| Compound | Space group | System | Method | Remark | Result |
|---|---|---|---|---|---|
| ScInN2 | Pmn21 | under uniaxial strain of +1.6% in the [001] direction | r2SCAN | - | m_h* (harmonic average over directions) 1.037 mₑ; strain energy per atom 0.950 meV atom⁻¹; σ (uniaxial, tension positive) 1.314 GPa |
| HfZr3S8 | I-42m | pressurized to 0.5 GPa | r2SCAN | - | m_h* (harmonic average over directions) 0.519 mₑ |
| monoclinic tungsten(VI) oxide | P21/c | under uniaxial strain of +1.6% in the [001] direction, other dimensions fixed | PBE | doubtful: a control may not isolate what it is meant to, or may not be quite as described | m_h* (harmonic average over directions) 1.602 mₑ; strain energy per atom 1.528 meV atom⁻¹; σ (uniaxial, tension positive) 2.469 GPa |
| SiGe5P8 | Pm | - | LAK | doubtful: the gap is so narrow that the bands may be inverted | m_h* (harmonic average over directions) 0.655 mₑ |
| BaPbTi2O6 | Pm | -1.5% biaxial strain in the (001) plane | PBE | - | m_h* (harmonic average over directions) 0.612 mₑ |
| Zn7Se2Te5 | R3m | ε_biax = -1.6% in the (0001) plane | PBE | - | m_h* (harmonic average over directions) 0.209 mₑ; strain energy per atom 4.690 meV atom⁻¹; mean in-plane stress σ_∥ (positive = tensile) -1.651 GPa |
| CdZnAl4O8 | F-43m | - | PBE | doubtful | m_h* (harmonic average over directions) 0.900 mₑ |
| Mg2Zn2S3Se | Amm2 | +2% biaxial strain in the (100) plane | PW91 | - | m_h* (harmonic average over directions) 0.507 mₑ |
| BaCaZr2O6 | Amm2 | in the BaSrZr2O6 lattice | LDA | - | m_h* (harmonic average over directions) 1.808 mₑ |
| AlInGa4P4As2 | Cm | ε_biax = -1% in the (100) plane | r2SCAN | - | m_h* (harmonic average over directions) 0.237 mₑ |
| InAlO3 | C2/m | under uniaxial strain of +4.5% in the [001] direction, other dimensions fixed | PBEsol | doubtful | m_h* (harmonic average over directions) 3.158 mₑ |
| HfZr2TiO8 | C222 | under uniaxial strain of -2% in the [100] direction | rev-vdW-DF2 | doubtful | m_h* (harmonic average over directions) 2.970 mₑ |
| KSrCO3F | P-6m2 | (0001) in-plane biaxial strain of +2%, no out-of-plane cell relaxation | PBEsol | doubtful | m_h* (harmonic average over directions) 1.855 mₑ |
| WMoSe4 | P-6m2 | ε_biax = -1% in the (0001) plane | LDA | - | m_h* (harmonic average over directions) 0.971 mₑ; strain energy per atom 3.238 meV atom⁻¹; mean in-plane stress σ_∥ (positive = tensile) -2.556 GPa |
| LaTaO4 | P-4m2 | - | r2SCAN | - | m_h* (harmonic average over directions) 8.359 mₑ |
| MgSnGe2N4 | Cm | at 10 GPa | PBEsol | doubtful | m_h* (harmonic average over directions) 0.707 mₑ |
| Ba3HfZr2O9 | P4/mmm | - | r2SCAN | doubtful | m_h* (harmonic average over directions) 1.799 mₑ |
| Mg7ZnO8 | Cmmm | - | LDA | - | m_h* (harmonic average over directions) 1.775 mₑ |
| potassium germanium iodide | Pm-3m | - | r2SCAN | - | m_h* (harmonic average over directions) 0.046 mₑ |
| CsScCl4 | P42/nmc | ε_biax = +2% in the (001) plane | PBEsol | - | m_h* (harmonic average over directions) 2.132 mₑ |
| GaAl2PAs2 | P3m1 | - | LDA | - | m_h* (harmonic average over directions) 0.164 mₑ |
| LuScAl2O6 | P4/mmm | - | r²SCAN+rVV10 | - | m_h* (harmonic average over directions) 0.697 mₑ |
| GaScAl2O6 | R3 | - | PBEsol | - | m_h* (harmonic average over directions) 1.639 mₑ |
| PHF2 | P212121 | +2% biaxial strain in the (001) plane | rev-vdW-DF2 | doubtful | m_h* (harmonic average over directions) 1.768 mₑ |